DFT-r2SCAN run on Hf3GeO8 (Immm) (remark: doubtful: it includes the strain energy of another functional's geometry) finished: energy of mixing ΔE_mix (reference states: GeO2 and HfO2, both in space group P42/mnm) = 55.84 meV/atom